RePdP$_{2}$ in P2$_{1}$/c by r2SCAN+rVV10 → magnetic moment per atom 0.00 μB per atom
Mn$_{2}$Co$_{4}$Ga in P6$_{3}$/mmc by DFT-r2SCAN → largest atom-resolved magnetic moment 3.26 Bohr magnetons, magnetic polarization J 1.75 T, unsigned degree of spin polarisation at E$_{F}$ 29 %, FM stabilisation energy against the most favourable competing order 80 meV per magnetic atom
CuBiSb$_{2}$ in P4/nmm by r2SCAN+rVV10 → enthalpy of formation 0.18 eV/atom
Ba$_{2}$Sr$_{3}$Si$_{7}$ in P-62m, (20-21) facet by DFT-r2SCAN → surface energy γ 0.67 J m⁻²